Simulation summary

| Crystal | Space group | System | Theory | Result |
|---|---|---|---|---|
| SnZrS2 | R-3m | at 2 GPa | PBEsol | change in volume -3.610 % |
| InPtTl | No. 216 | in the unit cell of PtInAl | PBE | density of states within about 0.2 eV of the Fermi level 0.355 states/eV per atom; mean Fermi velocity 11.79 10⁵ m/s |